corundum-type In2O3 [R-3c], N substituting for O, 8.33% N; LDA; cell spin magnetic moment 1 μ_B; largest atomic spin magnetic moment 0.821 μ_B
ordered Ga2.5Al0.5N2As [P3m1, trigonal], neutral As vacancy (next to 3 Al and 1 Ga), 36 atoms/cell; r²SCAN (remark: doubtful); cell spin magnetic moment 0.125 μ_B; largest atomic spin magnetic moment 0.022 μ_B